crystal & case & method & initial-state Bader charge of Ru (no core hole) [e] & Q_Bader of Ru (final state, incl. core-hole charge) [e] \\
\hline
Ru(0001) surface with a 1/4 ML p(2×2) oxygen adlayer in hcp hollow sites & surface Ru atom (bonded to O and 9 Ru, and to N of the adsorbate; 0.9 Å below the adsorbate-free surface's top heavy atom; one of 2 alike) beside intact adsorbed Hf(NEtMe)4, areal coverage of 0.57 per square nanometer & r2SCAN on r2SCAN+rVV10 geometries & 0.28 & -0.01 \\